First-principles data

Within LAK on r²SCAN geometries, a Ga atom (bonded to 5 O; 2.91 Å from the defect) at an O vacancy holding two H (charge +2; as one H on metal and a hydroxyl; the missing O was bonded to 2 In and 1 Zn; nearest metals In at 2.0 Å, In at 2.3 Å, Zn at 2.7 Å, Ga at 3.4 Å and Ga at 3.6 Å) in InGaZnO$_{4}$ in the amorphous phase (remark: such values missed their lab check; a learned potential made the glass; the structure isn't a minimum in HSE06) is found to have a ⁷¹Ga C_Q of 7.6 MHz.

Within r²SCAN+rVV10, (Sc, F) co-doped anatase TiO$_{2}$ (2 Sc_Ti + 2 F_O in 8 f.u.) (most stable of the configurations tested, unstressed C2/m structure, axes as in ideal anatase with a ≤ b) (remark: this method missed its lab check) is found to have a soft-mode wavenumber along a of 76 cm⁻¹, a soft-mode wavenumber along b of 152 cm⁻¹, a soft-mode frequency along the c axis of 149 cm⁻¹, a proportion of the ionic dielectric response along a arising from the soft phonon of 0.13, a fractional soft-mode contribution to ε$_{ion}$ along b of 0.25 and a relative contribution of the soft mode to the lattice dielectric constant along c of 0.18.

A Mg atom (bonded to 3 O of the surface) of the adsorbed product of the step O-H* + O-Mg(C5H5)* → (O)2Mg* + CpH (earlier: MgCp2 binds at O-H and loses Cp as CpH) on hydroxyl-covered MgO(111) bearing 13.1 bridge-bonded OH per nm² (at a coverage of 1.09/nm²) was studied in r²SCAN+rVV10 (remark: the product may have lower forms), where its smallest r(Mg–O) to a substrate atom equals 1.85 angstrom, its d$_{max}$(Mg–O_surf) equals 1.95 angstrom and its height along the surface normal, measured from the adsorbate-free slab's topmost heavy atom equals 1.0 angstrom.

an added Ru atom in a-WSi$_{2}$ (atom relaxed after insertion at the largest voids, unweighted mean over sites) was studied in r2SCAN (remark: this method missed its lab check; a learned potential made the glass; single hops understate the barrier to diffusion), where its migration barrier of the lowest-energy single hop, relative to its starting site equals 1.17 eV and its insertion energy at the transition state of the easiest hop, with respect to bulk Ru equals -0.20 eV.

Within optB88-vdW//rev-vdW-DF2, the reaction Ir(C2H4)(Cp)* → Ir(C2H4)* + (Cp)* on Ir(211) (remark: the same calculation in rev-vdW-DF2 missed its lab check; no saddle, as the path falls straight to the products) is found to have a peak energy of the proposed reaction pathway with respect to the adsorbed reactant of 0.06 eV.

the gas-phase reaction Ir(MeCp)(cod) → Ir(MeCp) + cod (cod: 1,5-cyclooctadiene) was studied in ωB97M(2)//PBE0-D3(BJ) (remark: not checked against measurements), where its reaction enthalpy at 298 K equals 536.9 kJ/mol.

Within PBEsol, the Ti adatom on Al-terminated D022 Al3Ti(101) (ideal cut, lowest-energy termination) (remark: the same calculation in r2SCAN missed its lab check on pure metals' adatoms; its lowest form is Ti on Al's site plus Al adatom; may include the magnetism of the slab's underside; uses lower magnetic states in which it wasn't relaxed) is found to have a barrier height for migration along the [010] direction of 1.18 eV, an activation energy for diffusion along [010] (formation + migration), stoichiometric crystal at 300 °C of 2.67 eV, a diffusion barrier along [010] measured from the lowest-energy metastable state on the pathway of 0.90 eV and a transition-state energy relative to the unreconstructed defect for migration along [010] of 0.68 eV.

An ordered monolayer of the carboxylic acid C13H26O2 (R-COOH → RCOO* + ½ H2, R = dodecyl) on adsorbate-free TiN(100) (4.48 molecules per square nanometre, with 2 in the computational cell) was studied in BEEF-vdW on rev-vdW-DF2 geometries (remark: not checked against measurements), where its ΔE$_{rxn}$ per molecule (vs uncoated surface + gas, negative if favourable) equals -2.93 eV and its WF of the uncoated surface equals 3.14 eV.